Task: estimate the r²SCAN result for TaAg3Pt (space group Cm) (remark: doubtful: the cell and its end members may not have kept one structure).
Answer: energy of mixing from TaAg4 and TaPt4 in the I4/m structure -148.0 meV/atom